{"formula": "EuPt4Ag", "sg": "F-43m", "xc": "r²SCAN", "energy of formation [eV/atom]": -0.64}
{"formula": "Zr3Fe8Ge", "sg": "R3m", "xc": "r²SCAN", "resistivity times mean free path along worst axis [×10⁻¹⁶ Ω m²]": 35.5, "spin polarisation of current [%]": 6}
{"formula": "Ni2PaO6", "sg": "C2/m", "xc": "r2SCAN+U", "sizes of spin moments (with spin-orbit coupling, Ni) [μB]": 0.74, "net spin moment (with spin-orbit coupling) [μB per formula unit]": 1.01}
{"formula": "SrCuVSe3", "sg": "P2_1/m", "xc": "r²SCAN", "states at the Fermi level per eV per atom of its element (Sr 4d)": 0.037, "states at the Fermi level per eV per atom of its element (Cu 3d)": 0.17, "states at the Fermi level per eV per atom of its element (V 3d)": 1.45, "states at the Fermi level per eV per atom of its element (Se 4p)": 0.14}